At the r²SCAN+rVV10 level, a surface O atom (bonded to 2 Zn, and to Sn of the adsorbate; 0.2 Å above the adsorbate-free surface's top heavy atom) beside the adsorbed product of the step O-H* + Sn(iPr)(NMe2)3 → O-Sn(iPr)(NMe2)2* + HNMe2 on hydroxylated wurtzite ZnO(0001), with 5.6 bridging OH per nm² (coverage 0.92 per nm²) (remark: the slab has an unscreened polarization field; the product may have lower forms) shows a shortest O–Zn bond length of 2.00 Å, a longest O-Zn bond distance of 2.26 Å and a r(O_surf–Sn_ads) of 1.98 Å.